compound; space group; case; method; result
NiFeP; P4/nmm; -; r²SCAN; heat of formation -0.41 eV atom⁻¹
NbTaTi2HfC4N; Imm2; -; r²SCAN; B_0 285 GPa
FeCo4Al3; Im-3m; -; r²SCAN; magnetic energy difference ΔE = E_other − E_FM (lowest-energy other order) 52 meV per magnetic atom
ReCu2Cl6; P21/c; -; r2SCAN+rVV10; heat of formation -0.79 eV atom⁻¹
AlBeCo2; Fm-3m; -; r²SCAN; net magnetization 0.00 μB per atom
GaCuGeS4; I-4; (0 0 1) surface plane, slab: large; the study of adsorption in HSE06+D4 (starting from r2SCAN's structures); HSE06-D4 adsorption energy of CO -0.82 eV
TiK2O3; Cc; (0 1 0) surface plane; r²SCAN; surface formation energy 0.54 J/m²
ordered Mg0.5Zn0.5SiP2; I-4; -; r2SCAN+rVV10; atomic volume 19.7 A^3/atom